Computed values

Q: What does PET-OMat-S (machine-learned potential) give for EuCdPb [P63mc]?
A: The volume is 29.9 Å³ per atom.